Calculated properties

GGA-PBEsol gives the (100) surface of ZrTiO4 (P-421m) (11.8 Å film) an E_surf of 0.96 J/m².